crystal, space group, theory, result
SnPtRhMg, "I-4m2, No. 119", r²SCAN, imaginary part of the dielectric constant due to interband transitions at 3 eV 13; imaginary part of the dielectric constant due to interband transitions at 5 eV 8.0
Ga₅Zn₂Ag₂, "P-1, No. 2", r²SCAN, imaginary part of the dielectric constant due to interband transitions at 0.5 eV 117; imaginary part of the dielectric constant due to interband transitions at 0.75 eV 66; imaginary part of the dielectric constant due to interband transitions at 1 eV 50; imaginary part of the dielectric constant due to interband transitions at 1.25 eV 44; imaginary part of the dielectric constant due to interband transitions at 1.5 eV 43; imaginary part of the dielectric constant due to interband transitions at 2 eV 34
Y6CuSe5, C2/m, r²SCAN, imaginary part of the dielectric constant due to interband transitions at 0.5 eV 33; imaginary part of the dielectric constant due to interband transitions at 0.75 eV 32; imaginary part of the dielectric constant due to interband transitions at 1 eV 26; imaginary part of the dielectric constant due to interband transitions at 1.25 eV 18; imaginary part of the dielectric constant due to interband transitions at 1.5 eV 12; imaginary part of the dielectric constant due to interband transitions at 2 eV 6.8
Y₂Si, "Cmcm, No. 63", r²SCAN, imaginary part of the dielectric constant due to interband transitions at 0.5 eV 31; imaginary part of the dielectric constant due to interband transitions at 0.75 eV 30; imaginary part of the dielectric constant due to interband transitions at 1 eV 27; imaginary part of the dielectric constant due to interband transitions at 1.25 eV 28; imaginary part of the dielectric constant due to interband transitions at 1.5 eV 17; imaginary part of the dielectric constant due to interband transitions at 2 eV 20
Ga₆AgCa, "P4/mmm, No. 123", r²SCAN, imaginary part of the dielectric constant due to interband transitions at 3 eV 20; imaginary part of the dielectric constant due to interband transitions at 5 eV 4.7
ZnIr₂Ru, "P4/mmm, No. 123", r²SCAN, imaginary part of the dielectric constant due to interband transitions at 3 eV 21; imaginary part of the dielectric constant due to interband transitions at 5 eV 8.1
Cu₉Mg₂Sc, "R-3m, No. 166", r²SCAN, imaginary part of the dielectric constant due to interband transitions at 3 eV 8.1; imaginary part of the dielectric constant due to interband transitions at 5 eV 4.7
MnZrSi, "P-62m, No. 189", r²SCAN, imaginary part of the dielectric constant due to interband transitions at 3 eV 14; imaginary part of the dielectric constant due to interband transitions at 5 eV 10